Sr2Pd4InSn (P-3m1)
functional: r²SCAN
bulk modulus B: 54 GPa

Au3Ge2Bi2 (C2/m)
functional: r2SCAN+rVV10
bulk modulus B: 64 GPa

RuNb4S8 (P6_3/mmc, no. 194)
functional: r²SCAN
bulk modulus B: 104 GPa

YCo2Al5 (Immm, no. 71)
functional: r²SCAN
bulk modulus B: 107 GPa